Simulation summary

* orthorhombic Sc₂Hf₄SnSb in Amm2, no. 38: r2SCAN (remark: the magnetic order is undecided) highest magnetic moment on any atom 0.16 μ_B, spontaneous magnetization 0.04 T, magnitude of the spin polarization at the Fermi level 1 %, energy advantage of parallel spin alignment over the best alternative arrangement 3 meV per magnetic atom
* monoclinic Mg₂Nb₂VO₈ in C2/c, no. 15: r2SCAN highest magnetic moment on any atom 2.05 μ_B, spontaneous magnetization 0.00 T, energy advantage of parallel spin alignment over the best alternative arrangement -50 meV per magnetic atom
* CePd2Ga3 in P6/mmm: r2SCAN (remark: the magnetic order is undecided) highest magnetic moment on any atom 0.91 μ_B, magnitude of the spin polarization at the Fermi level 31 %
* LiGdTe2 in P3m1: r2SCAN (remark: the magnetic order is undecided) highest magnetic moment on any atom 7.02 μ_B, spontaneous magnetization 0.63 T, energy advantage of parallel spin alignment over the best alternative arrangement -1 meV per magnetic atom
* trigonal LaMnSbO₆ in P312, no. 149: r²SCANh highest magnetic moment on any atom 2.58 μ_B, spontaneous magnetization 0.00 T, energy advantage of parallel spin alignment over the best alternative arrangement -2 meV per magnetic atom
* monoclinic PtSi₁₅C₁₆ in Cm, no. 8: r2SCAN highest magnetic moment on any atom 0.38 μ_B, spontaneous magnetization 0.00 T, energy advantage of parallel spin alignment over the best alternative arrangement -20 meV per magnetic atom
* BaCrF5 in P212121: r²SCANh highest magnetic moment on any atom 2.38 μ_B, spontaneous magnetization 0.00 T, energy advantage of parallel spin alignment over the best alternative arrangement -2 meV per magnetic atom
* triclinic MnCu₃Si₈P₁₂ in P1, no. 1: HSEsol (remark: the magnetic order is undecided) highest magnetic moment on any atom 4.07 μ_B, spontaneous magnetization 0.13 T, energy advantage of parallel spin alignment over the best alternative arrangement 2 meV per magnetic atom
* trigonal MnSn₂I₆ in P-31m, no. 162: optB88-vdW (remark: the magnetic order is undecided) highest magnetic moment on any atom 4.44 μ_B, spontaneous magnetization 0.17 T, energy advantage of parallel spin alignment over the best alternative arrangement -3 meV per magnetic atom
* hexagonal ScMnGe in P-62m, no. 189: r2SCAN highest magnetic moment on any atom 3.56 μ_B, spontaneous magnetization 0.00 T, magnitude of the spin polarization at the Fermi level 0.00 %, energy advantage of parallel spin alignment over the best alternative arrangement -52 meV per magnetic atom
* triclinic Ag₈V₇TcF₄₈ in P-1, no. 2: r2SCAN (remark: the magnetic order is undecided) highest magnetic moment on any atom 1.19 μ_B, spontaneous magnetization 0.03 T, energy advantage of parallel spin alignment over the best alternative arrangement 0.0 meV per magnetic atom
* rhombohedral Zn₂Al₃CrO₈ in R-3m, no. 166: r2SCAN (remark: the magnetic order is undecided) highest magnetic moment on any atom 2.43 μ_B, spontaneous magnetization 0.26 T, energy advantage of parallel spin alignment over the best alternative arrangement -2 meV per magnetic atom
* La3Mn2Sb3O14 in R-3m: HSE06 (remark: the magnetic order is undecided) highest magnetic moment on any atom 4.29 μ_B, spontaneous magnetization 0.00 T, energy advantage of parallel spin alignment over the best alternative arrangement -1 meV per magnetic atom
* Zr3Fe2Si3 in Cmcm: r2SCAN (remark: the magnetic order is undecided) highest magnetic moment on any atom 2.22 μ_B, spontaneous magnetization 0.38 T, magnitude of the spin polarization at the Fermi level 2 %, energy advantage of parallel spin alignment over the best alternative arrangement -2 meV per magnetic atom
* hexagonal ScCrC₂ in P6₃/mmc, no. 194: r²SCAN+rVV10 highest magnetic moment on any atom 1.16 μ_B, spontaneous magnetization 0.00 T, magnitude of the spin polarization at the Fermi level 0.00 %, energy advantage of parallel spin alignment over the best alternative arrangement -65 meV per magnetic atom
* hexagonal Ni₂HfSi in P6₃/mmc, no. 194: r2SCAN (remark: the magnetic order is undecided) highest magnetic moment on any atom 0.08 μ_B, spontaneous magnetization 0.04 T, energy advantage of parallel spin alignment over the best alternative arrangement 0.0 meV per magnetic atom
* monoclinic Sc₂NbCrC₃ in C2/m, no. 12: r2SCAN highest magnetic moment on any atom 1.73 μ_B, spontaneous magnetization 0.00 T, magnitude of the spin polarization at the Fermi level 0.00 %, energy advantage of parallel spin alignment over the best alternative arrangement -15 meV per magnetic atom
* cubic Na₂Ba₆Ni in Fm-3m, no. 225: r2SCAN highest magnetic moment on any atom 0.16 μ_B, spontaneous magnetization 0.02 T, magnitude of the spin polarization at the Fermi level 10 %
* Zn7RuO2(O2)7 in P1: r2SCAN highest magnetic moment on any atom 0.73 μ_B, spontaneous magnetization 0.10 T
* hexagonal CsK₃ in P6₃/mmc, no. 194: r²SCAN+rVV10 (remark: the magnetic order is undecided) highest magnetic moment on any atom 0.08 μ_B, spontaneous magnetization 0.02 T, magnitude of the spin polarization at the Fermi level 28 %
* Lu12FeTa3O28 in C2: r2SCAN (remark: the magnetic order is undecided) highest magnetic moment on any atom 2.32 μ_B, spontaneous magnetization 0.06 T, energy advantage of parallel spin alignment over the best alternative arrangement -1 meV per magnetic atom
* hexagonal TiCrAs in P-62m, no. 189: r2SCAN highest magnetic moment on any atom 2.55 μ_B, spontaneous magnetization 0.55 T, magnitude of the spin polarization at the Fermi level 51 %, energy advantage of parallel spin alignment over the best alternative arrangement 90 meV per magnetic atom
* orthorhombic Mn₅Al in Cmmm, no. 65: r2SCAN (remark: the magnetic order is undecided) highest magnetic moment on any atom 3.68 μ_B, spontaneous magnetization 0.28 T, magnitude of the spin polarization at the Fermi level 11 %
* rhombohedral Ba₃MoN₃ in R-3, no. 148: r2SCAN (remark: the magnetic order is undecided) highest magnetic moment on any atom 0.03 μ_B, spontaneous magnetization 0.02 T, magnitude of the spin polarization at the Fermi level 6 %